Formula  Symmetry  Case  Functional  Mean density of states in a window of roughly ±0.2 eV centred on EF [states/eV per atom]
RuO2  P42/mnm  (001) surface, 4.6 Å film  PBE+D2  0.658